{"formula": "Li2MgZnSb2", "sg": "P-4m2", "xc": "DFT-PBEsol", "ΔHf [eV per atom]": -0.4}
{"formula": "In4GaAsSb4", "sg": "Imm2, orthorhombic", "case": "+2.4% isotropic strain within the (001) plane", "xc": "DFT-PBEsol", "elastic strain energy [meV/atom]": 6.897, "mean biaxial stress (tension positive) [GPa]": 1.407}
{"formula": "BAlPSb", "sg": "R3m, rhombohedral", "xc": "DFT (LDA)", "volume per atom [Å³ per atom]": 19}
{"formula": "bismuth oxytelluride", "sg": "I4/mmm, tetragonal", "case": "+0.8% isotropic strain within the (110) plane", "xc": "DFT-HSE06", "theoretical smallest valence-to-conduction band gap at the same k-point [eV]": 1.625, "elastic strain energy [meV/atom]": 1.263, "mean biaxial stress (tension positive) [GPa]": 1.226}
{"formula": "Cd2Mg2S3Se", "sg": "Pmm2, orthorhombic", "case": "at p = 2 GPa", "xc": "DFT-r2SCAN", "volume per atom [Å³ per atom]": 24}
{"formula": "strontium copper oxide SrCu2O2", "sg": "I41/amd, tetragonal", "case": "-1.6% [110] uniaxial strain", "xc": "CHGNet 0.3.0 (machine-learned potential)", "volume per atom [Å³ per atom]": 15}
{"formula": "Cd4MgS4Se", "sg": "R3m", "case": "+0.8% biaxial strain in the (11-20) plane", "xc": "r2SCAN+D3(BJ)", "elastic strain energy [meV/atom]": 0.888, "mean biaxial stress (tension positive) [GPa]": 0.711}
{"formula": "CrB-type ZrAl", "sg": "Cmcm, orthorhombic", "xc": "DFT-r2SCAN", "aggregate shear-wave velocity VS [km/s]": 3.852, "θD from elastic constants [K]": 471.1}
{"formula": "pyrite-type cadmium peroxide", "case": "-3.6% isotropic strain within the (110) plane", "xc": "r2SCAN+D3(BJ)", "volume per atom [Å³ per atom]": 12}
{"formula": "Zn6HgS6Se", "sg": "R3m, rhombohedral", "xc": "r2SCAN+rVV10", "ΔHf [eV per atom]": -0.9}
{"formula": "Si2Al", "sg": "P4/mmm", "case": "on the lattice of Ga2Al", "xc": "DFT-r2SCAN", "ρλ figure of merit for c-axis transport [10⁻¹⁶ Ω m²]": 4.971}
{"formula": "barium yttrium antimonide BaYSb", "sg": "P4/nmm, tetragonal", "case": "at the lattice parameters of BaCaSb", "xc": "SOGGA", "remark": "doubtful: the average over energy may be far from the value at the Fermi level itself, and can even change the other way", "DOS within ~0.2 eV of EF [states/eV per atom]": 1.641}
{"formula": "α-gallium(III) oxide", "case": "+1% isotropic strain within the (10-10) plane", "xc": "DFT-r2SCAN", "elastic strain energy [meV/atom]": 2.202, "mean biaxial stress (tension positive) [GPa]": 3.802}
{"formula": "scandium titanium nitride ScTiN2", "sg": "R-3m, rhombohedral", "xc": "LAK", "DOS within ~0.2 eV of EF [states/eV per atom]": 0.315, "average band velocity magnitude at EF [10⁵ m/s]": 5.909}
{"formula": "Al2STe2", "sg": "Imm2, orthorhombic", "xc": "DFT-HSE06", "volume per atom [Å³ per atom]": 30}
{"formula": "molybdenum tungsten sulfide MoWS6", "sg": "P4cc, tetragonal", "xc": "r2SCAN+D3(BJ)", "theoretical band gap [eV]": 1.1}